Simulation summary

missing O atom with 2 H atoms added, near the boundary of amorphous ZrO2 on amorphous Al2O3 (0.1 Å deep in a-Al2O3, measured from interface 1) was studied in r2SCAN (remark: one site in one model; a metastable level in HSE06; the glass itself may hold the carrier; the same calculation in HSE06 missed its lab check), where its ε(+2/+1) − E_VBM, a-ZrO2 equals 3.62 eV.